{"compound": "tantalum nitride", "space_group": "No. 225", "system": "randomly distributed substitutional O on N sites, 12.0 per 100 lattice sites, or 24% of the N sites", "method": "r²SCAN on PBEsol geometries", "remark": "the perfect host distorts too; the lattice partly rebuilt itself on relaxing; a cell changed shape, which a film might not allow", "DOS at EF [states/(eV atom)]": 0.25}
{"compound": "low-density amorphous InGaZnO4 (5.24 g/cm³)", "system": "O atom (bonded to 1 In, 1 Ga and 2 Zn; 2.70 Å from the defect) at an O vacancy (charge +2; the missing O was bonded to 1 In, 1 Ga and 2 Zn; nearest metals In at 2.3 Å, Zn at 2.4 Å, Zn at 2.5 Å, Ga at 2.8 Å and Zn at 3.4 Å)", "method": "DFT (r2SCAN)", "remark": "such values missed their lab check; a learned potential made the glass", "¹⁷O quadrupole coupling constant (C_Q) [MHz]": 4.38, "η (EFG)": 0.69}
{"compound": "Al0.75Sc0.25N (wurtzite), Zr content 12.5% of cation sites, compensating cation vacancies 4.17% of cation sites", "system": "stress-free, one quasi-random Al28Sc12Zr6N48 cell", "method": "hybrid DFT (HSE06)", "remark": "the same calculation in r2SCAN+rVV10 missed its lab check", "kt2 (electromechanical coupling) [%]": 23.3}
{"compound": "gas-phase reaction GaH3(PH3) → GaH3 + PH3", "method": "a collision-limit estimate on PBE0-D3(BJ)", "remark": "not checked against measurements", "log10 of an upper bound on the high-pressure rate constant in s⁻¹ at 200 °C": 10.1, "log10 of an upper bound on the high-pressure rate constant in s⁻¹ at 300 °C": 11.1, "log10 of an upper bound on the high-pressure rate constant in s⁻¹ at 400 °C": 11.8}
{"compound": "MoSi2", "space_group": "I4/mmm", "system": "free-standing 1.13 nm thick (110) film, 5 atomic layers, with 5.6 O atoms/nm² adsorbed in an ordered layer on the top face", "method": "PBEsol on rescaled r²SCAN geometries", "remark": "this method missed its lab check on elements' work functions", "mean work function φ (upper and lower surfaces) [eV]": 4.47}
{"compound": "gaseous Ir(OAc)3", "system": "name: tris(acetato)iridium", "method": "ωB97M-V without VV10//ωB97X-D3(BJ)", "total dipole moment [D]": 0.14}
{"compound": "a-Al2O3 (7.2 OH/nm²)", "system": "reaction C4H11O3Si* + H* → Si(nBu)(OH)3 at a full inhibitor layer of butyltrihydroxysilane (bound by Si(nBu)(OH)3 + OH* → SiC4H11O3* + H2O; 3.6 per nm²), 1.11 nm² cell", "method": "transition-state theory on ωB97M-V//r²SCAN+rVV10", "remark": "r2SCAN+rVV10 missed its lab check on layers' densities and losses; one patch of a glass that a learned potential made; the slab has a lower form; with estimated vibrations", "forward Arrhenius activation energy at 250 °C [eV]": 0.89, "base-10 logarithm of the forward rate constant in s⁻¹ at 250 °C": 4.4, "log10 of the rate constant of the reverse reaction in s⁻¹ at 250 °C": 11.4, "Arrhenius activation energy of the gaseous product's desorption step, 250 °C [eV]": 1.92, "lg(k_des/s⁻¹) for gaseous product desorption, T = 250 °C": 1.2}
{"compound": "rutile TiO2 with 1 Al for Ti and 1 Sb for Ti in 16 formula units", "system": "lowest arrangement found, stress-free, space group Fmm2, the ideal rutile cell's axes a ≤ b", "method": "PBEsol on r²SCAN+rVV10 geometries", "remark": "this method missed its lab check", "ion-clamped dielectric constant in the a direction": 6.78, "ε∞ along b": 6.78, "ε∞ (E ∥ c)": 8.12}